Calculated properties

* amorphous SiO2 slab bearing 4.1 OH per square nanometer of surface, band of the symmetric Si-O stretch of OH bonded to Si (mixed with the Si-O stretch of OH bonded to Si; one mode per cell), in-plane cell area of 1.5 nm²: DFT-PBEsol (remark: not checked against measurements; one small patch, and a learned potential made the glass; rough, from few k-points) per-cell infrared absorption intensity summed over x and y in the surface plane 3.7 km/mol
* bare amorphous InGaZnO4, band of the symmetric C-H stretch of CH3 bonded to Al (one mode per cell) at the reacting site after the step AlMe2* → AlMe* + Me* (earlier: AlMe3 monomer dissociates at its bond to Me), in-plane cell area of 1.2 nm²: rev-vdW-DF2 (remark: not checked against measurements; one small patch, and a learned potential made the glass; the product may have lower forms) per-cell infrared absorption intensity for light polarized normal to the surface 0.7 km/mol
* clean Ru(0001), band of the C-C stretch of CH2 bonded to C and two Ru (mixed with the scissor of CH2 bonded to C and two Ru; one mode per cell) at the reacting site after the step Et* → CH2=CH2* + H* (earlier: Et is adsorbed alone), in-plane cell area of 1.0 nm²: r2SCAN+rVV10 (remark: not checked against measurements; the product may have lower forms) per-cell infrared absorption intensity for light polarized normal to the surface 1.4 km/mol
* otherwise H-covered Si(001)-2×1, band of the antisymmetric Si-H stretch of SiH3 bonded to Ge (2 modes per cell) at the reacting site after the step SiH3CH3(g) → SiH3* + CH3* (at the two atoms of one dimer (bare Si and bare Ge)), 2.4 nm² cell: DFT-PBEsol (remark: not checked against measurements; the product may have lower forms; rough, from few k-points) per-cell infrared absorption intensity summed over x and y in the surface plane 180 km/mol
* amorphous Si3N4 with 4.3 F and 4.3 NH per nm², band of the Si-F stretch of F bonded to Si (the higher in wavenumber of 2 such; one mode per cell), in-plane cell area of 1.2 nm²: r2SCAN+rVV10 (remark: not checked against measurements; one small patch, and a learned potential made the glass) per-cell infrared absorption intensity for light polarized normal to the surface 110 km/mol